Simulation summary

hydroxylated m-HfO2(-111) (2.3 terminal OH/nm², 2.3 bridging OH/nm²), reaction Ru(tmm)(CO)3 → Ru(tmm)(CO)2* + CO (Ru(tmm)(CO)3 = tricarbonyl(trimethylenemethane)ruthenium), 1.31 nm² cell
functional: rev-vdW-DF2//r2SCAN+rVV10
remark: r2SCAN+rVV10 missed its lab check on barriers
activation barrier relative to the adsorbed state: 1.47 eV
E_TS relative to the separated reactants: 0.81 eV